When MoO2(C2H5)I* on Mo(110) is calculated with RPBE//rev-vdW-DF2 (remark: the same calculation in rev-vdW-DF2 missed its lab check), the formation energy referenced to solid Mo and gas-phase CH4, HI, H2O and H2 is -1.40 eV.